Simulation summary

GGA-PBE predicts that EuCaMn4P4 [P2/m] has a formation energy per atom of -0.75 eV per atom.
r²SCAN gives Na2IBr [P4/mmm] a formation energy per atom of -1.74 eV per atom.
SevenNet-l3i5 (machine-learned potential) gives HfMoCSi [R3m] a formation energy per atom of -0.54 eV per atom.
DFT-LDA gives YAlIn2N4 [Pmm2] (remark: doubtful: it includes the strain energy of another functional's geometry) a formation energy per atom of -0.78 eV per atom.
RPBE gives Ni2In-type Mn2Sn (remark: doubtful: it includes the strain energy of another functional's geometry) a formation energy per atom of 0.18 eV per atom.
GGA-PBE predicts that Zn2SeTe [Pm] (remark: doubtful: it includes the strain energy of another functional's geometry) has a formation energy per atom of -0.49 eV per atom.
PET-MAD-S 1.6 (machine-learned potential) predicts that CdMg3Te4 [P-4m2] has a formation energy per atom of -0.96 eV per atom.
r²SCAN predicts that K2PbZnAs2 [P-6m2] has a formation energy per atom of -0.30 eV per atom.
rev-vdW-DF2 gives SnSi3C2Ge2 [P3m1] a formation energy per atom of 0.18 eV per atom.
PET-MAD-S 1.6 (machine-learned potential) gives SnReTe4 [P-6m2] (remark: doubtful: it includes the strain energy of another functional's geometry) a formation energy per atom of 0.20 eV per atom.
MACE-MPA-0 (machine-learned potential) gives Mn2CoSn [F-43m] a formation energy per atom of 0.03 eV per atom.
PET-OMat-S (machine-learned potential) gives VW4Ge3Si7 [Cm] a formation energy per atom of -0.22 eV per atom.
GGA-PBEsol predicts that Zr4O7Se [Pmm2] has a formation energy per atom of -3.12 eV per atom.
GGA-PBEsol predicts that In4PAs3 [Pmm2] has a formation energy per atom of -0.19 eV per atom.
SevenNet-l3i5 (machine-learned potential) gives K2OsI5Br [I4mm] a formation energy per atom of -0.74 eV per atom.
MACE-MPA-0 (machine-learned potential) predicts that Lu2GaAlO6 [R3] has a formation energy per atom of -3.16 eV per atom.